First-principles data

At the r²SCAN level, bcc Ta Σ3 (111)[1-10] symmetric tilt grain boundary containing Cu solute (Ta substitutional site, 1.4 Å off the boundary plane, 1 solute/0.76 nm²) (remark: this method missed its lab check) shows an energy change on moving the solute from a substitutional site in bulk Ta to the segregation site of -0.73 eV.